{"compound": "the Al vacancy on Al-terminated D023 Al3Zr(001)", "system": "ideal cut, lowest-energy termination", "method": "r2SCAN + transition-state theory with r2SCAN vibrations", "remark": "this method missed its lab check on pure metals' adatoms; this ideal face wouldn't be stable in equilibrium", "log10 of the defect's own diffusion coefficient in cm²/s at 300 °C": -6.0, "log10 of the surface mass-transport diffusivity δD in cm³/s at 100 °C (stoichiometric crystal)": -20.1, "log10 of the surface mass-transport diffusivity δD in cm³/s at 300 °C (stoichiometric crystal)": -16.7, "log10 of the surface mass-transport diffusivity δD in cm³/s at 400 °C (stoichiometric crystal)": -15.8}
{"compound": "bare monoclinic ZrO2(-111)", "system": "ordered monolayer of the sulfonic acid C18H38O3S (R-SO3H → RSO3* + H*, R = octadecyl, H* on a surface anion), 4.51 molecules per nm², 2 per cell", "method": "rev-vdW-DF2", "remark": "not checked against measurements", "reaction energy per molecule (from the uncoated surface and the gas, negative if favourable) [eV]": -3.62, "reaction energy per area (from the uncoated surface and the gas, negative if favourable) [eV/nm²]": -16.3}
{"compound": "[RhCl(CO)2]2 + O3 + H2 thermal ALD of Rh on an Rh(111) substrate, reactants dosed in the order listed", "system": "doses: 10 Pa for 2 s then 100 Pa for 10 s then 100 Pa for 10 s, with 5 s purges", "method": "a mean-field microkinetic model on RPBE//rev-vdW-DF2 (worse than guessing on published processes)", "remark": "this model missed its lab check; the model has no sink for the precursor's carbon, so any that stays limits growth; unlimited, CVD-like growth from an endless supply of gas", "net Rh growth per cycle (200 °C) [atoms/nm²]": 18, "net Rh growth per cycle (300 °C) [atoms/nm²]": 890, "net Rh growth per cycle (400 °C) [atoms/nm²]": 2700}
{"compound": "Co_4 cluster on the clean MgO(100) surface", "system": "most favorable adsorption geometry found, cluster unreacted with the surface", "method": "rev-vdW-DF2", "remark": "the same calculation in r2SCAN+rVV10 missed its lab check", "binding energy per atom against isolated adatoms (positive if bound) [eV]": 1.57, "energy to detach one atom as an isolated adatom [eV]": 2.31, "energy per atom relative to the bulk metal [eV]": 2.28, "binding energy per atom against free atoms (positive if bound) [eV]": 2.89, "energy to split into adsorbed clusters of 2 and 2 atoms [eV]": 2.54}
{"compound": "a-InGaZnO4 (cooling rate 270 K/ps)", "system": "O atom (bonded to 2 Ga and 1 Zn at 1.84 to 1.92 Å), quenched, defect-free, sample ID 7", "method": "LAK on r2SCAN geometries", "remark": "such values missed their lab check; a learned potential made the glass; the sign means little, as η is near 1", "quadrupole coupling C_Q of ¹⁷O [MHz]": 4.10}
{"compound": "the gas-phase reaction SiCl3N(C(CH3)(NCH(CH3)2))(CH(CH3)2) → SiCl3N(C(CH3)(NCH(CH3)2))(CHCH3) + CH3", "method": "RPBE//PBE0-D3(BJ)", "remark": "not checked against measurements", "reaction enthalpy at 298 K [kJ/mol]": 253.7}
{"compound": "the reaction HN(CH3)2* → N(CH3)2* + H* on Al/Sc-terminated Al3Sc(111)", "method": "RPBE//rev-vdW-DF2", "remark": "not checked against measurements", "reaction energy (each species adsorbed separately) [eV]": 0.19}
{"compound": "amorphous SiO2 with 4.1 OH per nm²", "system": "reaction [C5H9O2]* + Mo(CO)6 → [C5H9O2]Mo(CO)5* + CO at a full inhibitor layer of pivalic acid (bound by tBuCOOH + OH* → C5H9O2* + H2O; 2.8 per nm²), less one molecule per cell,, 1.45 nm² cell, gas at 10 Pa", "method": "transition-state theory on HSE06-D3(BJ)//r2SCAN+rVV10", "remark": "not checked against measurements; an unconfirmed saddle; one patch of a glass that a learned potential made; the slab has a lower form; with estimated vibrations", "Arrhenius activation energy of the reaction from the adsorbed state (250 °C) [eV]": 1.34, "log10 of the rate constant of the reaction from the adsorbed state in s⁻¹ (250 °C)": -0.3, "log10 of the reverse rate constant in s⁻¹ (250 °C)": 8.9, "log10 of the reaction probability per collision (250 °C)": -10.6}
{"compound": "orthorhombic Cu2GeSe3", "system": "r²SCAN geometry, a < c < b setting", "method": "r2SCAN meta-GGA", "remark": "it has a gap, or nearly one, in some functional, so may be no metal", "product ρλ of resistivity and mean free path (constant mean free path, along a) [×10⁻¹⁶ Ω m²]": 65.0, "product ρλ of resistivity and mean free path (constant mean free path, along b) [×10⁻¹⁶ Ω m²]": 279, "product ρλ of resistivity and mean free path (constant mean free path, along c) [×10⁻¹⁶ Ω m²]": 156, "product ρλ of resistivity and mean free path (constant mean free path, from the conductivity's mean over directions) [×10⁻¹⁶ Ω m²]": 118}
{"compound": "surface reaction CH2N_ads → HCN_ads + H_ads on single-crystal Ru(10-15)", "method": "harmonic transition-state theory on r2SCAN+rVV10//rev-vdW-DF2", "remark": "the same calculation in rev-vdW-DF2 missed its lab check on barriers", "log10 of the forward rate constant in s⁻¹ (200 °C)": 11.3, "log10 of the forward rate constant in s⁻¹ (300 °C)": 11.6, "log10 of the forward rate constant in s⁻¹ (400 °C)": 11.8, "log10 of the backward rate constant in s⁻¹ (300 °C, per site at unit coverages)": 5.8}
{"compound": "Cl-covered Si(100)-p(2×1) with all dimers doubly occupied (one Cl per dimer Si)", "system": "F atom (in C2HF3O2; bonded to C; one of 3 alike) of reacted CF3COOH (inserted into a surface Si-Si bond), areal coverage of 0.85 per square nanometer", "method": "r2SCAN on r2SCAN+rVV10 geometries", "remark": "other products may be lower", "Bader charge of F (ground state) [e]": -0.66, "Bader charge of F (with the core hole, counting its charge) [e]": 0.07, "adsorbate's gain of Bader electrons with the core hole (which overstates the charge transfer)": 0.20, "range of the initial-state F 1s shifts over the like atoms (highest less lowest) [eV]": 0.08}
{"compound": "substrate-free HfO2 film 5 cation layers thick, cut parallel to the (101) plane of the tetragonal P42/nmc crystal", "system": "orientation referred to a 3.6 Å × 3.6 Å × 5.2 Å cell, in-plane strain εxx = εyy = +1.5%, uncovered faces", "method": "LDA on r2SCAN+rVV10 geometries", "remark": "not checked against measurements; it may have no barrier to the lower form; only metastable", "surface energy (mean of both faces, relative to the equally strained crystal) [J/m²]": 1.52, "energy relative to the bulk monoclinic (P21/c) phase without strain [meV per cation]": 574.9, "magnitude of the difference between its faces' vacuum levels [eV]": 0.02}
{"compound": "gaseous ZnF(NH2)⁻", "system": "doublet, anion of: amidofluorozinc", "method": "ωB97X-D3(BJ)", "Zn-F distance [Å]": 1.889, "Zn-N distance [Å]": 1.936, "F-Zn-N angle [degrees]": 120}
{"compound": "MFM capacitor of tetragonal (P4mm) BaTiO3 (001) with its TiN(001) top and bottom electrodes shorted", "system": "17 cation planes thick, ending in BaO, rock-salt TiN strained to fit the film, abrupt single-domain model, planes counted from the interface that the polarization points away from", "method": "r2SCAN+rVV10", "remark": "not checked against measurements; the electrode is strained by up to 6.1%", "out-of-plane polar cation-anion offset in cation plane 1 [Å]": 0.61, "out-of-plane polar cation-anion offset in cation plane 2 [Å]": 0.27, "out-of-plane polar cation-anion offset in cation plane 3 [Å]": 0.23, "out-of-plane polar cation-anion offset in cation plane 4 [Å]": 0.21, "out-of-plane polar cation-anion offset in cation plane 5 [Å]": 0.17, "out-of-plane polar cation-anion offset in cation plane 6 [Å]": 0.17}
{"compound": "an extra H atom in amorphous TiN", "system": "in one cell, at the most stable site, with nearby atoms Ti 1.85, Ti 1.90, Ti 1.91 Å away, without zero-point energy", "method": "r2SCAN meta-GGA", "remark": "not checked against measurements; a learned potential made the glass", "solution energy at the most stable site (per atom, from H2 gas) [eV]": -0.69}
{"compound": "gas-phase reaction InEt2(hmds) + HF → InEtF(hmds) + C2H6", "system": "hmds: bis(trimethylsilyl)amido", "method": "transition-state theory on ωB97M-V//PBE0-D3(BJ)", "remark": "not checked against measurements; the barrier from the reactants' complex may be much higher", "log10 of the rate per molecule in s⁻¹ under 100 Pa of the co-reactant (200 °C)": 0.5, "log10 of the rate per molecule in s⁻¹ under 100 Pa of the co-reactant (300 °C)": 0.9, "log10 of the rate per molecule in s⁻¹ under 100 Pa of the co-reactant (400 °C)": 1.1}
{"compound": "beta-Si3N4", "space_group": "P63/m", "system": "substitutional C impurity at the Si site next to a N monovacancy (C_{Si}–V_{N}), charge -2, spin 1/2, on the N site with 3 Si at a mean 1.74 Å, about C1 symmetry, nucleus: Si with 4 N at 1.72 to 1.77 Å, 3.05 Å from the atom with the most spin", "method": "DD-PBE0 on HSE06 geometries", "net spin on the atom (in its Voronoi cell) [electrons]": 0.020}
{"compound": "the gas-phase reaction ZrCl(NH2)3 → Zr(NH2)3 + Cl", "method": "a collision-limit estimate on ωB97M(2)//PBE0-D3(BJ)", "remark": "not checked against measurements", "log10 of an upper bound on the high-pressure rate constant in s⁻¹ (200 °C)": -39.4, "log10 of an upper bound on the high-pressure rate constant in s⁻¹ (300 °C)": -29.6, "log10 of an upper bound on the high-pressure rate constant in s⁻¹ (400 °C)": -22.8}
{"compound": "β-Ga2O3", "system": "N in an interstitial position (N_{i}), charge -1, on the O site with 3 Ga at 1.84 to 1.94 Å, atom: Ga with 5 O at 1.95 to 2.10 Å and 1 N at 1.99 Å, 2.0 Å from the defect", "method": "PBEsol ΔSCF on r2SCAN geometries", "remark": "such values missed their lab check, which had only other elements", "core-level Ga 2p binding-energy shift (relative to the same site in the perfect crystal) [eV]": -0.48, "core-level Ga 2p binding-energy shift (relative to the mean over Ga's sites in the perfect crystal) [eV]": -0.55}
{"compound": "wurtzite Al0.75Sc0.25N doped with Si (6.25% of cation sites), charge-compensated by cation vacancies (2.08% of cation sites)", "system": "(0001) layer biaxially strained by +1%, one Al32Sc12Si3N48 quasirandom cell, no configurational averaging", "method": "r2SCAN+rVV10", "mean Born effective charge of Al (perpendicular to c) [e]": 2.63, "mean Born effective charge of Al (along c) [e]": 2.75, "mean Born effective charge of Sc (perpendicular to c) [e]": 2.99, "mean Born effective charge of Sc (along c) [e]": 3.32, "mean Born effective charge of Si (perpendicular to c) [e]": 3.21, "mean Born effective charge of Si (along c) [e]": 3.39}
{"compound": "bare alpha-Al2O3 (0001)", "system": "Si atom (in H8NSi3; bonded to 2 H and N, and to 3 O of the surface) of reacted trisilylamine (split into H8NSi3 (on Al and O) and H (on Al)), areal coverage of 0.73 per square nanometer", "method": "PBEsol ΔSCF on r2SCAN+rVV10 geometries", "remark": "not checked against measurements; other products may be lower", "core-level Si 2p3/2 binding-energy shift (relative to Si bonded to 3 H and N in gaseous SiH3(NSi2H6)) [eV]": -1.00}
{"compound": "gas-phase reaction NHBr2 → NBr2 + H", "method": "a collision-limit estimate on ωB97M-V//PBE0-D3(BJ)", "remark": "not checked against measurements", "log10 of an upper bound on the high-pressure rate constant in s⁻¹ (200 °C)": -22.2, "log10 of an upper bound on the high-pressure rate constant in s⁻¹ (300 °C)": -15.4, "log10 of an upper bound on the high-pressure rate constant in s⁻¹ (400 °C)": -10.6}
{"compound": "Co(0001) with adsorbed CoH(PF3)4", "method": "r2SCAN+rVV10//rev-vdW-DF2", "remark": "the same calculation in rev-vdW-DF2 missed its lab check on binding energies", "harmonic free energy of adsorption at 10 Pa (200 °C) [eV]": 0.61, "harmonic free energy of adsorption at 10 Pa (300 °C) [eV]": 0.88, "harmonic free energy of adsorption at 10 Pa (400 °C) [eV]": 1.15}
{"compound": "clean TiN(100)", "system": "Hf atom (bonded to 4 Cl, and to N of the surface) of intact adsorbed HfCl4, areal coverage of 0.86 per square nanometer", "method": "RPBE ΔSCF on r2SCAN+rVV10 geometries", "remark": "not checked against measurements; less sure for a transition metal in a compound", "core-level Hf 4f7/2 binding-energy shift (relative to Hf bonded to 4 Cl in gaseous HfCl4, after adding the adsorbate-free surface's work function) [eV]": -5.46}